First-principles data

Crystal  Symmetry  System  Theory  WF [eV]
hexagonal CoNiCu2(11-20) slab  P-6m2, No. 187  slab thickness = 6.2 Å  DFT-HSE06  4.21